DFT results

Rb2Ag2PuS4 (C2/m, monoclinic) by r2SCAN+rVV10 => sizes of spin moments (with spin-orbit coupling, Pu) 3.93 μB
In2S5 (Cc, monoclinic) by r2SCAN+rVV10 => electron mass (along b) 0.29 m_e, electron mass (at 2° from [10−1]) 0.35 m_e, electron mass (at 21° from the normal to the bc plane) 0.45 m_e
Y4SiTe2Se (P2/m, monoclinic) by r2SCAN+rVV10 => absorption of a small sphere in water (400 to 700 nm) 16 μm²/μm³, absorption of a small sphere in water (700 to 1350 nm) 13 μm²/μm³
Hf2InC MAX phase (P6_3/mmc, hexagonal) by DFT (r2SCAN) => quadrupole coupling size (In) 487 MHz, highest NQR line (In) 81.1 MHz, field gradient Vzz (C) 0.23 ×10²¹ V/m², field gradient's asymmetry (C) 0.00